* otherwise Cl-covered Si(001)-2×1, reaction GeH3CH3(g) → GeH2CH3* + H* (dissociative adsorption) at the two atoms of one dimer (bare Si and bare Si), 2.36 nm² cell: transition-state theory on HSE06-D3(BJ)//r2SCAN+rVV10 with a CCSD(T) cluster correction (remark: r2SCAN+rVV10 missed its lab check on barriers) log10 of the surface reaction rate constant in s⁻¹, starting from the adsorbed state, at 800 °C 11.1, log10 of the surface reaction rate constant in s⁻¹, starting from the adsorbed state, at 1000 °C 11.3
* otherwise H-covered Si(110), reaction GeH3* + H* → GeH2* + H2(g) (elimination from an adsorbed fragment; the group's H leaves with the other site's H) at two bonded surface atoms (Ge-GeH3 and Ge-H), 1.25 nm² cell: transition-state theory on HSE06-D3(BJ)//r2SCAN+rVV10 with a ωB97M-V cluster correction (remark: not checked against measurements; may be too high, as the path was followed without spin) lg(k/s⁻¹) at 400 °C -3.7, lg(k/s⁻¹) at 600 °C 0.2, lg(k/s⁻¹) at 800 °C 2.6, lg(k/s⁻¹) at 1000 °C 4.3
* H/Si(001)-(2×1) with one subsurface C atom under the active site, reaction H* + H* → H2(g) (recombinative desorption) at the two atoms of one dimer (Si-H and Si-H), surface cell area 2.36 nm²: transition-state theory on HSE06-D3(BJ)//r2SCAN+rVV10 with a CCSD(T) cluster correction (remark: r2SCAN+rVV10 missed its lab check on barriers) lg(k/s⁻¹) at 400 °C -7.5, lg(k/s⁻¹) at 600 °C -2.7, lg(k/s⁻¹) at 800 °C 0.3, lg(k/s⁻¹) at 1000 °C 2.4
* fluorinated α-Al2O3(0001), with 15.3 F per nm², ligand transfer F* + SiHCl(CH3)2 → H* + SiFCl(CH3)2, which hands H to a top Al atom (originally bonded to 3 O and 3 F), 1.37 nm² cell: transition-state theory on rev-vdW-DF2//r2SCAN+rVV10 (remark: r2SCAN+rVV10 missed its lab check on barriers) log10 of the surface reaction rate constant in s⁻¹ at 150 °C, from the adsorbed state -22.7, log10 of the surface reaction rate constant in s⁻¹ at 250 °C, from the adsorbed state -15.9, log10 of the surface reaction rate constant in s⁻¹ at 350 °C, from the adsorbed state -11.4
* (101) surface of α-cristobalite SiO2 at a coverage of 4.9 NH2 nm⁻², reaction N-H* + SiH3(NiPr2) → N-SiH3* + HNiPr2 (first ligand exchange), 1.63 nm² surface cell: transition-state theory on HSE06-D3(BJ)//r2SCAN+rVV10 (remark: r2SCAN+rVV10 missed its lab check on barriers; the surface is metastable, as it has a lower form) base-10 logarithm of the forward reaction rate constant (s⁻¹) from the adsorbed complex at 100 °C -4.7, base-10 logarithm of the forward reaction rate constant (s⁻¹) from the adsorbed complex at 200 °C -1.2, base-10 logarithm of the forward reaction rate constant (s⁻¹) from the adsorbed complex at 300 °C 1.1, base-10 logarithm of the forward reaction rate constant (s⁻¹) from the adsorbed complex at 400 °C 2.7
* bare (-111) surface of monoclinic ZrO2, ligand transfer O* + Hacnac → O-H* + acnac* (acnac = 4-iminopent-2-en-2-olate), which hands acnac to a top Zr atom (originally bonded to 6 O), surface unit cell of 1.33 nm²: transition-state theory on RPBE//r2SCAN+rVV10 (remark: not checked against measurements; the barrier may be largely the molecule's release from another site) log10 of the surface reaction rate constant in s⁻¹ at 150 °C, from the adsorbed state 7.6, log10 of the surface reaction rate constant in s⁻¹ at 250 °C, from the adsorbed state 8.6, log10 of the surface reaction rate constant in s⁻¹ at 350 °C, from the adsorbed state 9.3
* pristine GaN(10-10) surface, reaction HfCl4 → HfCl3* + Cl* (dissociative adsorption), surface cell area 0.99 nm²: transition-state theory on RPBE//r2SCAN+rVV10 (remark: r2SCAN+rVV10 missed its lab check on barriers) log10 of the surface reaction rate constant in s⁻¹, starting from the adsorbed state, at 100 °C 11.8, log10 of the surface reaction rate constant in s⁻¹, starting from the adsorbed state, at 200 °C 12.1
* hydroxylated monoclinic HfO2(001), with 7.6 bridging OH per nm², reaction O-H* + ZrCp(NMe2)3 → O-Zr(C5H5)(NMe2)2* + HNMe2 (first ligand exchange), 1.06 nm² cell: transition-state theory on HSE06-D3(BJ)//r2SCAN+rVV10 (remark: r2SCAN+rVV10 missed its lab check on barriers; a lower path may exist; crowded by its periodic images) log10 of the surface reaction rate constant in s⁻¹, starting from the adsorbed state, at 100 °C 10.3, log10 of the surface reaction rate constant in s⁻¹, starting from the adsorbed state, at 200 °C 10.9, log10 of the surface reaction rate constant in s⁻¹, starting from the adsorbed state, at 300 °C 11.3, log10 of the surface reaction rate constant in s⁻¹, starting from the adsorbed state, at 400 °C 11.6
* clean Ir(111), reaction F* + H* → HF (ligand's removal by adsorbed hydrogen; following HF → F* + H*), surface cell area 1.02 nm²: transition-state theory on rev-vdW-DF2//r2SCAN+rVV10 (remark: not checked against measurements) log₁₀ of the first-order rate constant for crossing the barrier from the start of the path, in s⁻¹, at 100 °C 6.6, log₁₀ of the first-order rate constant for crossing the barrier from the start of the path, in s⁻¹, at 200 °C 8.0, log₁₀ of the first-order rate constant for crossing the barrier from the start of the path, in s⁻¹, at 300 °C 8.8, log₁₀ of the first-order rate constant for crossing the barrier from the start of the path, in s⁻¹, at 400 °C 9.4
* Ge(001)-(2×1)-H surface with the in-plane lattice strained −3.0% from its unstrained value, reaction H* + H* → H2(g) (recombinative desorption; both atoms leave one Ge atom) with both atoms from the first of two neighbouring top atoms that aren't dimerised (GeH-H and GeH-H), surface cell area 2.41 nm²: transition-state theory on HSE06-D3(BJ)//r2SCAN+rVV10 (remark: r2SCAN+rVV10 missed its lab check on barriers) lg(k/s⁻¹) at 300 °C -0.9, lg(k/s⁻¹) at 400 °C 1.3, lg(k/s⁻¹) at 500 °C 2.9
* Re(0001) with its terrace covered by 8.6 O per nm², etch step *ReO + *O → ReO2(g) (the Re is an adatom, and takes O from the terrace), surface unit cell of 1.05 nm²: transition-state theory on r2SCAN+rVV10 (remark: not checked against measurements; the products lie above the transition state) log10[k(25 °C)/s⁻¹] for crossing the barrier -4.4, log10[k(250 °C)/s⁻¹] for crossing the barrier 2.9, log10[k(600 °C)/s⁻¹] for crossing the barrier 6.8
* NH2/NH-terminated β-Si3N4(0001) (6.0 NH2 nm⁻², 6.0 NH nm⁻²), reaction N-H* + Ti(OiPr)4 → N-Ti(OiPr)3* + iPrOH (first ligand exchange), surface cell area 1.50 nm²: transition-state theory on rev-vdW-DF2//r2SCAN+rVV10 (remark: r2SCAN+rVV10 missed its lab check on barriers; the products lie above the transition state) log10 of the surface reaction rate constant in s⁻¹, starting from the adsorbed state, at 100 °C 4.1, log10 of the surface reaction rate constant in s⁻¹, starting from the adsorbed state, at 200 °C 5.9, log10 of the surface reaction rate constant in s⁻¹, starting from the adsorbed state, at 300 °C 7.1, log10 of the surface reaction rate constant in s⁻¹, starting from the adsorbed state, at 400 °C 7.9